Relaxed structures from a DFT study of TaF adsorbed on Al-terminated Al3Ta(110) precovered with 9.3 C per nm²

They can include metastable forms and reference structures, such as a clean host or a free molecule. Learned potentials proposed many of the starting structures, and made any amorphous part.

A slab (Al66C13FTa19), relaxed in rev-vdW-DF2 with the first 48 atoms held:
99
Lattice="10.8783 0 0 -2.7196 12.8247 0 0 0 25" pbc="T T F"
Al 1.36 2.138 6
Al 4.079 2.138 6
Al 6.799 2.138 6
Al 9.518 2.138 6
Al -1.36 6.412 6
Al 1.36 6.412 6
Al 4.079 6.412 6
Al 6.799 6.412 6
Al -1.36 10.687 6
Al 1.36 10.687 6
Al 4.079 10.687 6
Al 6.799 10.687 6
Al 0 0 7.36
Ta 2.72 0 7.36
Al 5.439 0 7.36
Ta 8.159 0 7.36
Ta 0 4.275 7.36
Al 2.72 4.275 7.36
Ta 5.439 4.275 7.36
Al 8.159 4.275 7.36
Al 0 8.55 7.36
Ta 2.72 8.55 7.36
Al 5.439 8.55 7.36
Ta 8.159 8.55 7.36
Al 1.36 2.138 8.72
Al 4.079 2.138 8.72
Al 6.799 2.138 8.72
Al 9.518 2.138 8.72
Al -1.36 6.412 8.72
Al 1.36 6.412 8.72
Al 4.079 6.412 8.72
Al 6.799 6.412 8.72
Al -1.36 10.687 8.72
Al 1.36 10.687 8.72
Al 4.079 10.687 8.72
Al 6.799 10.687 8.72
Ta 0 0 10.079
Al 2.72 0 10.079
Ta 5.439 0 10.079
Al 8.159 0 10.079
Al 0 4.275 10.079
Ta 2.72 4.275 10.079
Al 5.439 4.275 10.079
Ta 8.159 4.275 10.079
Ta 0 8.55 10.079
Al 2.72 8.55 10.079
Ta 5.439 8.55 10.079
Al 8.159 8.55 10.079
Al 4.02 2.126 11.348
Al 9.512 2.095 11.325
Al 6.679 2.2 11.306
Al 1.365 10.723 11.338
Al 1.306 2.06 11.448
Al -1.274 6.305 11.396
Al 4.121 10.632 11.425
Al -1.221 10.693 11.381
Al 1.383 6.405 11.458
Al 6.859 6.447 11.5
Al 4.095 6.467 11.471
Al 6.926 10.76 11.496
Ta 2.647 0.063 12.736
Ta -0.039 4.052 12.708
Ta 7.751 0.213 12.758
Ta 5.477 4.289 12.835
Al 5.84 8.706 12.832
Al 2.724 3.967 12.934
Ta 8.684 8.392 12.852
Al 8.151 3.779 12.975
C 2.276 7.398 13.046
Al 0.614 8.767 13.113
C 6.928 2.115 13.373
C 4.255 11.165 13.431
C 7.227 10.001 13.47
Al 2.388 11.8 13.547
C 1.316 2.345 13.583
Al 5.013 1.849 13.829
Ta 3.276 9.168 13.844
Al 0.107 0.719 13.93
Al -1.937 10.843 13.864
Al 9.149 5.792 14.12
Al 0.936 6.229 14.119
C -0.797 7.573 14.052
Al 3.675 6.394 14.203
C 9.148 0.252 14.345
Al 6.371 6.735 14.3
C 7.277 5.055 14.397
Al 6.011 11.152 14.425
C 4.859 7.979 14.535
C 1.556 10.063 14.494
C 4.113 0.352 14.564
C -1.246 12.359 14.789
Al 8.314 1.915 14.96
Al 2.477 1.298 15.243
C 2.436 5.198 15.196
Al 0.476 11.526 15.235
Ta 1.143 3.66 15.315
Al 3.999 3.916 15.44
Al 6.619 3.791 15.763
F -0.052 3.706 16.805

A slab (Al66C13FTa19), relaxed in rev-vdW-DF2 with the first 48 atoms held:
99
Lattice="10.8783 0 0 -2.7196 12.8247 0 0 0 25" pbc="T T F"
Al 1.36 2.138 6
Al 4.079 2.138 6
Al 6.799 2.138 6
Al 9.518 2.138 6
Al -1.36 6.412 6
Al 1.36 6.412 6
Al 4.079 6.412 6
Al 6.799 6.412 6
Al -1.36 10.687 6
Al 1.36 10.687 6
Al 4.079 10.687 6
Al 6.799 10.687 6
Al 0 0 7.36
Ta 2.72 0 7.36
Al 5.439 0 7.36
Ta 8.159 0 7.36
Ta 0 4.275 7.36
Al 2.72 4.275 7.36
Ta 5.439 4.275 7.36
Al 8.159 4.275 7.36
Al 0 8.55 7.36
Ta 2.72 8.55 7.36
Al 5.439 8.55 7.36
Ta 8.159 8.55 7.36
Al 1.36 2.138 8.72
Al 4.079 2.138 8.72
Al 6.799 2.138 8.72
Al 9.518 2.138 8.72
Al -1.36 6.412 8.72
Al 1.36 6.412 8.72
Al 4.079 6.412 8.72
Al 6.799 6.412 8.72
Al -1.36 10.687 8.72
Al 1.36 10.687 8.72
Al 4.079 10.687 8.72
Al 6.799 10.687 8.72
Ta 0 0 10.079
Al 2.72 0 10.079
Ta 5.439 0 10.079
Al 8.159 0 10.079
Al 0 4.275 10.079
Ta 2.72 4.275 10.079
Al 5.439 4.275 10.079
Ta 8.159 4.275 10.079
Ta 0 8.55 10.079
Al 2.72 8.55 10.079
Ta 5.439 8.55 10.079
Al 8.159 8.55 10.079
Al 1.31 2.102 11.23
Al 4.07 2.123 11.277
Al 9.485 2.111 11.273
Al 6.724 2.165 11.274
Al 6.835 6.431 11.379
Al -1.319 10.707 11.437
Al 4.115 6.404 11.477
Al 4.046 10.715 11.48
Al 6.826 10.729 11.493
Al 1.431 6.288 11.551
Al -1.293 6.357 11.553
Al 1.386 10.736 11.575
Ta 2.629 0.257 12.677
Ta 0.001 4.007 12.743
Ta 8.304 8.521 12.805
Al 0.022 0.301 12.885
Al 8.137 3.683 12.887
Ta 5.439 4.159 12.862
Ta 2.786 8.504 12.892
Ta 8.042 0.438 12.99
Al 2.623 3.526 13.001
C 5.403 11.107 12.973
Al 0.085 8.579 13.063
Al 5.319 0.655 13.264
C 1.26 2.031 13.33
C 6.68 2.234 13.363
Al 5.762 9.199 13.452
C -1.167 7.022 13.665
Al 6.336 6.652 13.915
Al 3.562 6.089 14.247
C 7.651 9.914 14.165
Al -1.39 10.774 14.16
C 3.948 4.111 14.315
C 7.099 4.836 14.318
Al 0.541 6.125 14.305
C 9.547 0.628 14.376
C 4.72 7.791 14.392
Al 3.982 11.308 14.424
Al 8.899 5.506 14.616
Al 1.08 11.283 14.61
C 3.865 0.514 14.658
C -0.53 4.165 14.728
C 2.561 9.997 14.66
Al 6.577 11.482 14.769
Al -0.127 2.192 14.913
C 2.025 7.108 14.98
Al 6.697 3.106 15.229
Al 4.254 2.379 15.319
Al 1.967 0.56 15.383
Ta 3.286 8.447 15.748
F 3.473 8.56 17.649

A slab (Al66C13FTa19), relaxed in rev-vdW-DF2 with the first 48 atoms held:
99
Lattice="10.8783 0 0 -2.7196 12.8247 0 0 0 25" pbc="T T F"
Al 1.36 2.138 6
Al 4.079 2.138 6
Al 6.799 2.138 6
Al 9.518 2.138 6
Al -1.36 6.412 6
Al 1.36 6.412 6
Al 4.079 6.412 6
Al 6.799 6.412 6
Al -1.36 10.687 6
Al 1.36 10.687 6
Al 4.079 10.687 6
Al 6.799 10.687 6
Al 0 0 7.36
Ta 2.72 0 7.36
Al 5.439 0 7.36
Ta 8.159 0 7.36
Ta 0 4.275 7.36
Al 2.72 4.275 7.36
Ta 5.439 4.275 7.36
Al 8.159 4.275 7.36
Al 0 8.55 7.36
Ta 2.72 8.55 7.36
Al 5.439 8.55 7.36
Ta 8.159 8.55 7.36
Al 1.36 2.138 8.72
Al 4.079 2.138 8.72
Al 6.799 2.138 8.72
Al 9.518 2.138 8.72
Al -1.36 6.412 8.72
Al 1.36 6.412 8.72
Al 4.079 6.412 8.72
Al 6.799 6.412 8.72
Al -1.36 10.687 8.72
Al 1.36 10.687 8.72
Al 4.079 10.687 8.72
Al 6.799 10.687 8.72
Ta 0 0 10.079
Al 2.72 0 10.079
Ta 5.439 0 10.079
Al 8.159 0 10.079
Al 0 4.275 10.079
Ta 2.72 4.275 10.079
Al 5.439 4.275 10.079
Ta 8.159 4.275 10.079
Ta 0 8.55 10.079
Al 2.72 8.55 10.079
Ta 5.439 8.55 10.079
Al 8.159 8.55 10.079
Al 1.305 2.095 11.242
Al 9.518 2.11 11.298
Al 4.115 2.164 11.266
Al 6.761 2.189 11.286
Al 6.816 6.416 11.386
Al -1.282 6.328 11.496
Al 1.419 6.318 11.544
Al 4.103 6.419 11.477
Al -1.319 10.676 11.521
Al 4.107 10.667 11.451
Al 1.407 10.777 11.602
Al 6.878 10.758 11.592
Ta 2.696 0.34 12.709
Ta 0.051 4.017 12.702
Ta 8.302 8.37 12.692
Al 8.18 3.749 12.884
Ta 5.46 4.2 12.87
Ta 2.753 8.507 12.854
Al 0.086 8.607 12.924
Ta 8.081 0.448 13.006
Al 2.664 3.56 12.985
Al 0.103 0.249 13.096
Al 5.667 9.125 13.246
C 5.532 11.116 13.236
Al 5.344 0.796 13.313
C 1.27 2.099 13.372
C 6.747 2.302 13.378
C -1.205 7.186 13.711
Al 6.299 6.747 13.96
Al 3.716 11.23 14.041
C 3.965 4.204 14.308
C 7.096 4.916 14.305
Al 0.486 6.159 14.261
Al 3.539 6.16 14.252
C -1.1 11.985 14.335
C 9.5 0.818 14.413
C 4.645 7.892 14.436
Al 8.671 10.365 14.358
Al 8.857 5.63 14.606
C 3.923 0.719 14.717
C -0.549 4.32 14.675
Al 0.896 11.543 14.703
C 2.3 10.128 14.784
Al -0.195 2.368 14.948
C 1.957 7.154 14.911
Al 6.504 11.721 15.045
Al 6.806 3.18 15.239
Al 1.984 0.931 15.28
Al 4.356 2.55 15.374
Ta 3.138 8.524 15.734
F 3.272 8.469 17.64

A slab (Al66C13FTa19), relaxed in rev-vdW-DF2 with the first 48 atoms held:
99
Lattice="10.8783 0 0 -2.7196 12.8247 0 0 0 25" pbc="T T F"
Al 1.36 2.138 6
Al 4.079 2.138 6
Al 6.799 2.138 6
Al 9.518 2.138 6
Al -1.36 6.412 6
Al 1.36 6.412 6
Al 4.079 6.412 6
Al 6.799 6.412 6
Al -1.36 10.687 6
Al 1.36 10.687 6
Al 4.079 10.687 6
Al 6.799 10.687 6
Al 0 0 7.36
Ta 2.72 0 7.36
Al 5.439 0 7.36
Ta 8.159 0 7.36
Ta 0 4.275 7.36
Al 2.72 4.275 7.36
Ta 5.439 4.275 7.36
Al 8.159 4.275 7.36
Al 0 8.55 7.36
Ta 2.72 8.55 7.36
Al 5.439 8.55 7.36
Ta 8.159 8.55 7.36
Al 1.36 2.138 8.72
Al 4.079 2.138 8.72
Al 6.799 2.138 8.72
Al 9.518 2.138 8.72
Al -1.36 6.412 8.72
Al 1.36 6.412 8.72
Al 4.079 6.412 8.72
Al 6.799 6.412 8.72
Al -1.36 10.687 8.72
Al 1.36 10.687 8.72
Al 4.079 10.687 8.72
Al 6.799 10.687 8.72
Ta 0 0 10.079
Al 2.72 0 10.079
Ta 5.439 0 10.079
Al 8.159 0 10.079
Al 0 4.275 10.079
Ta 2.72 4.275 10.079
Al 5.439 4.275 10.079
Ta 8.159 4.275 10.079
Ta 0 8.55 10.079
Al 2.72 8.55 10.079
Ta 5.439 8.55 10.079
Al 8.159 8.55 10.079
Al 1.361 2.11 11.327
Al 4.004 2.12 11.312
Al 6.699 2.134 11.273
Al 9.466 2.138 11.295
Al 6.806 6.434 11.368
Al -1.332 10.614 11.406
Al 1.407 6.337 11.544
Al -1.327 6.358 11.482
Al 4.097 6.451 11.454
Al 1.433 10.71 11.512
Al 4.153 10.712 11.51
Al 6.845 10.78 11.497
Al 8.052 3.789 12.808
Al 2.512 4.005 12.815
Ta -0.124 4.135 12.813
Ta 5.391 4.221 12.847
Ta 8.251 8.491 12.791
Al 0.103 8.448 12.882
Ta 2.836 8.568 12.92
Ta -0.107 12.8 12.85
C 5.591 11.335 13.116
Al 5.268 0.728 13.238
Al 0 1.039 13.158
Ta 8.047 0.725 13.327
C 6.569 2.346 13.321
C -1.14 6.983 13.582
Al 5.732 9.338 13.578
Al 6.338 6.693 13.909
C 3.833 4.272 14.219
Al 3.553 6.225 14.232
Al -1.349 10.456 14.245
Al 1.134 10.481 14.213
Al 3.903 11.46 14.166
C -1.764 12.399 14.188
C 7.079 4.871 14.315
C 7.644 9.744 14.278
C 3.611 0.997 14.365
Al 7.191 11.748 14.444
Al 0.528 6.188 14.473
C 4.794 7.824 14.467
Al 8.872 5.557 14.605
C 9.385 1.032 14.761
C -0.434 4.399 14.877
C 2.877 10.05 14.86
C 2.032 7.218 15.026
Al 4.27 2.65 15.223
Al 6.765 3.106 15.215
Al -0.232 2.524 15.346
Al 1.867 0.931 15.35
Ta 3.385 8.41 15.864
F 3.652 8.485 17.761
